Q: What does harmonic transition-state theory on RPBE//rev-vdW-DF2 give for the surface reaction Si<sub>3</sub>H<sub>8</sub>(ads) → SiH<sub>3</sub>SiHSiH<sub>3</sub>(ads) + H(ads) on Ni/Si-terminated NiSi(111) initially covered with CO at 8.6 per nm² (slab cell with a surface area of 1.16 nm²) (remark: the surface itself rearranges; the layer rearranges into a higher form than its reference, and a lower one may exist; the barrier may be too high, as the path starts above the reactants' lowest state)?
A: The log10 of the backward rate constant in site⁻¹ s⁻¹ at 300 °C and unit coverages is -3.5.